r2SCAN on HSE06 geometries gives a C substitutional on Al in sapphire (alumina) (charge +2, spin 1/2, about C1 symmetry, nucleus: Al with 6 O at 1.83 to 1.97 Å, 1.86 Å from the atom with the most spin) a quadrupole coupling constant C$_{Q}$(²⁷Al) of -2.04 MHz and a net spin within the atom's Voronoi cell of -0.007 electrons.
DD-PBE0 on HSE06 geometries gives P on N's site in wurtzite AlN [P63mc] (charge +1, spin 1/2, about C3v symmetry, nucleus: Al with 4 N at 1.86 to 1.92 Å, 4.79 Å from the atom with the most spin, mean of 3 alike) (remark: the sign means little, as η is near 1) a quadrupole coupling constant C$_{Q}$(²⁷Al) of 5.39 MHz.